First-principles data

Calculations on a surface Hf atom (bonded to 6 O, and to O of the adsorbate; 1.2 Å below the adsorbate-free surface's top heavy atom) beside reacted H2O (split into OH (on Hf) and H (on O)) on bare monoclinic HfO2(-111) (coverage 0.76 per nm²) with HSE06 ΔSCF on r2SCAN+rVV10 geometries (remark: its lab check passed, but had no case like this; other products may be lower; less sure for a transition metal in a compound) yield a Hf 4f7/2 core-level shift with respect to the substrate line of -0.17 eV.